Q: What does DD-PBE0 on HSE06 geometries give for a Li–N defect pair (Li_Ga–N_O) in β-Ga₂O₃ (charge +1, spin 1, on the Ga site with 4 O at a mean 1.84 Å and the O site with 3 Ga at a mean 1.91 Å, about C1 symmetry, nucleus: Ga with 4 O at 1.80 to 1.99 Å, 2.74 Å from the atom with the most spin)?
A: The ⁶⁹Ga quadrupole coupling constant is 60.2 MHz and the integrated spin magnetization in the atom's Voronoi volume is 0.025 electrons.

Q: What does r2SCAN on HSE06 geometries give for Ga-site Cr (Cr_Ga) in wurtzite GaN (charge -1, spin 2, about C3v symmetry, nucleus: Ga with 4 N at 1.89 to 1.96 Å, 3.2 Å from the atom with the most spin, mean of 6 alike)?
A: The ⁶⁹Ga quadrupole coupling constant is -13.5 MHz and the integrated spin magnetization in the atom's Voronoi volume is 0.018 electrons.